Simulation summary

We ran hybrid DFT (HSE06) on W2O3 (R-3c, #167) and found that its density of states within about 0.4 eV of the Fermi level is 0.070 states/eV per atom.
When NbTeS (P2/m) is calculated with HSEsol, the density of states within about 0.4 eV of the Fermi level is 0.418 states/eV per atom.
When Ag4CuAu3Bi4 (I-42m, #121) is calculated with DFT-PBEsol, the density of states within about 0.4 eV of the Fermi level is 0.319 states/eV per atom.
We ran hybrid DFT (HSE06) on ZrPdAg (I4mm, #107) and found that its density of states within about 0.4 eV of the Fermi level is 0.329 states/eV per atom.
We ran DFT-PBEsol on Sc3AuIn2 (P4/mmm, #123) and found that its density of states within about 0.4 eV of the Fermi level is 0.849 states/eV per atom.
When ZrNb3S8 (P-3m1, #164) is calculated with DFT (LDA), the density of states within about 0.4 eV of the Fermi level is 0.520 states/eV per atom.
We ran DFT (r2SCAN) on HfTaPdSi2 (Cm, #8) and found that its density of states within about 0.4 eV of the Fermi level is 0.317 states/eV per atom, its highest zone-centre vibration of the computed cell is 495.2 cm⁻¹ and its energy of mixing from Hf2PdSi2 and Ta2PdSi2 in the Immm structure is -14.78 meV/atom.
We ran TM on BaLaZn2Si2 (C2/m, #12) and found that its density of states within about 0.4 eV of the Fermi level is 0.527 states/eV per atom.
We ran DFT-PBEsol on Mg3AlB8 (P6/mmm, #191) and found that its density of states within about 0.4 eV of the Fermi level is 0.181 states/eV per atom, its shear modulus (Hill average) is 130.9 GPa, its Young's modulus (Hill average) is 309.8 GPa, its elastic constant C11 is 491.4 GPa, its elastic constant C12 is 68.35 GPa and its elastic constant C13 is 18.73 GPa.
We ran DFT-PBEsol on Co4Ni2AlIn5 (I4/mmm) and found that its density of states within about 0.4 eV of the Fermi level is 0.677 states/eV per atom.
When Rh2CuAl3 (P4/mmm) is calculated with DFT (r2SCAN), the density of states within about 0.4 eV of the Fermi level is 0.241 states/eV per atom.
When NbCo2Si2 (I4/mmm) is calculated with AM05, the density of states within about 0.4 eV of the Fermi level is 0.608 states/eV per atom.
When PtPd2Cd (Cmmm, #65) is calculated with optB88-vdW, the density of states within about 0.4 eV of the Fermi level is 0.825 states/eV per atom.
We ran hybrid DFT (HSE06) on Al2PN (P4/mmm) and found that its density of states within about 0.4 eV of the Fermi level is 0.112 states/eV per atom and its highest zone-centre vibration of the computed cell is 560.9 cm⁻¹.
When Si6GeCSn4 (C2, #5) (+2.4% biaxial strain in the (001) plane) is calculated with TPSS, the density of states within about 0.4 eV of the Fermi level is 0.150 states/eV per atom.
We ran DFT-PBEsol on Zn4Hf4Bi3Sb (I4mm, #107) and found that its density of states within about 0.4 eV of the Fermi level is 0.433 states/eV per atom, its highest zone-centre vibration of the computed cell is 179.0 cm⁻¹ and its energy of mixing from ZnHfBi and ZnHfSb in the P4/nmm structure is 4.878 meV/atom.